DFT results

m-ZrO2, C_Zr, chemical potentials referenced to the elemental phases; HSE06 (remark: a hybrid suits this metal reservoir poorly; not checked against measurements); formation energy with the Fermi level at midgap 8.68 eV; defect charge state q (E_F at midgap) 0.00 e; energy of formation for net charge 0 with the electron chemical potential at the VBM 8.68 eV; energy of formation for net charge -2 with the electron chemical potential at the VBM 18.16 eV
hydrogenated amorphous carbon (a-C:H) with 36% H (modelled as C96H54), one NH3 molecule, at one cell's lowest site, centred 2.67 Å from the nearest atom of the undisturbed glass, closest contact H to H 2.36 Å; rev-vdW-DF2 on r²SCAN+rVV10 geometries (remark: not checked against measurements; the glass is a bond-switching model; for the intact gas, which may also react with the glass); incorporation energy E_inc (free-gas reference, negative means bound) -0.44 eV
decomposition of chemisorbed or physisorbed COOH to surface-bound CO2 and H on Al/Ir-terminated IrAl(110); rev-vdW-DF2; oxygen-hydrogen distance in the activated complex (bond being broken) 1.41 Å; transition-state imaginary-mode wavenumber with immobile slab atoms, sign dropped 1199 cm⁻¹; net QTAIM charge on the adsorbate in the transition state -0.86 e; E_ZPE(TS) − E_ZPE(IS) -0.21 eV
an In vacancy with added H near the interface of amorphous HfO2 on amorphous In3GaZn2O8, 3.2 Å into the amorphous In3GaZn2O8 from interface 1; HSE06 (remark: one site in one model; shallow levels aren't counted; includes a wider rearrangement of the stack); lowest-formation-energy charge state with the Fermi level at the valence band edge of amorphous In3GaZn2O8 2 e; equilibrium charge state at E_F = E_C in a-In3GaZn2O8 -2 e
V_O near the a-SiO2/a-InGaZnO4 interface, model 2, 3.4 Å into the amorphous InGaZnO4 from interface 2, total charge +1, reaction: H in the O vacancy → the vacancy + H on a nearby anion; r²SCAN + transition-state theory with a kT/h prefactor (remark: one path at one site in one model; an end point may not be fully relaxed; not checked against measurements); log10(k_f/s⁻¹) with zero-point energy correction at 125 °C -2.7; log10(k_f/s⁻¹) with zero-point energy correction at 400 °C 3.9; log10 of the reverse-reaction rate per second with zero-point vibrational energy correction, 125 °C 1.2; log10 of the reverse-reaction rate per second with zero-point vibrational energy correction, 400 °C 6.2
O interstitial in amorphous In-Ga-Zn-O (In:Ga:Zn = 2:1:1), at a site where it rests at charge 0 as a peroxide ion, with O bonded to Zn at 2.06 Å, In at 2.18 Å, In at 2.40 Å, and O bonded to In at 2.16 Å, In at 2.19 Å, Zn at 2.28 Å; DD-PBE0 (remark: a learned potential made the glass; not checked against measurements, and a related check on crystals missed; one site in one model); (0/-2) defect level below the bottom of the conduction band 1.16 eV; (0/-2) defect level above the top of the valence band 1.81 eV
polar orthorhombic (Pca21) Hf0.5Zr0.5O2 with Te on 3.12% of the cation sites, no applied stress, one quasirandom Zr16Hf15TeO64 supercell, lowest-energy route found for polarity inversion of 32 f.u., path unconstrained; LDA (remark: not checked against measurements); energy barrier for polarization reversal 56.3 meV per formula unit
SiH adlayer on the Mo/Si-terminated (110) surface of tetragonal MoSi2, surface cell area 1.25 nm²; rev-vdW-DF2 (remark: at best metastable in rev-vdW-DF2); Φ(θ = 11.2 nm⁻²) 4.70 eV; Δq_Bader per adsorbate (mean, negative for electron gain) at 11.2 nm⁻² -0.04 e
isolated neutral H–P atom pair, lowest-energy state found, with respect to the isolated atoms; scalar-relativistic PBE0 (remark: not checked against measurements); pair potential V(r) at r = 1.2 Å -2.444 eV
the reactant complex of the gas-phase reaction HCl + Si(NH2)4 → NH3 + SiCl(NH2)3, singlet; second reactant: a molecular model of an amino group; surface modeled: silicon nitride; ωB97M-V//ωB97X-D3(BJ) (remark: not checked against measurements); 298 K enthalpy referenced to the isolated reactants -34.9 kJ/mol
TiCl4 on p(2×1)-O/Mo(110), 0.5 ML O in threefold hollows, molecular adsorption, coverage 0.89 nm⁻²; r²SCAN+rVV10 (remark: not checked against measurements; partly dissociated, with a bond stretched by over 18%; at best metastable, as a reacted form is lower in r2SCAN+rVV10); adsorption energy, negative when adsorption is favourable -2.10 eV
amorphous indium gallium zinc oxide with an atomic ratio of In:Ga:Zn = 2:2:1, O atom (of a hydroxyl; neighbours Zn at 2.00 Å (which has 4 O), In at 2.18 Å (6 O); H at 0.976 Å; 0.98 Å from the defect) at interstitial H (charge +1; as a hydroxyl; nearest metals Zn at 2.4 Å, Zn at 2.4 Å, In at 2.7 Å, In at 3.4 Å and Ga at 3.5 Å); r²SCAN (remark: not checked against measurements; a learned potential made the glass; without the cell's charged background, about 0.2 eV higher per unit of positive charge; with the core hole its sign may differ); initial-state chemical shift of the O 1s binding energy from its mean in the defect-free film 0.47 eV; O 1s BE shift (initial state only, same atom, defective minus pristine) 1.09 eV